First-principles data

Q: What does DFT (LDA) give for IrCo2RuSi4 in Pm (remark: doubtful: it includes the strain energy of another functional's geometry)?
A: The E$_{form}$ is -0.66 eV/atom.